Calculations on ZnAg2O4 (space group No. 88) with HSEsol yield a theoretical Eg^dir of 2.250 eV.
With PBE0@PBE, we obtain for a sheet of BiSbSe3 (+2.25% biaxial strain in its plane) a theoretical Eg^dir of 1.992 eV.